When the Sn_Si defect 0.4 Å beneath the Sc-terminated (010) surface of ScSi (lattice constants c < a < b) is calculated with rev-vdW-DF2, the perpendicular height of tin measured from the outermost atoms of the clean surface is 0.12 Å, the distance of Sn from the ideal lattice position is 0.52 Å, the minimum Sn–Sc interatomic distance is 2.82 Å, the minimum Sn–Si interatomic distance is 2.85 Å, the Bader charge on Sn is -1.04 e and the maximal displacement magnitude among host atoms is 0.13 Å.